Simulation summary

Calculations on In4Te2SeS (P3m1, trigonal) (biaxial ε∥ = -1.5%, (0001) plane) with PBE+D3(BJ) yield a volume of 30 A^3/atom.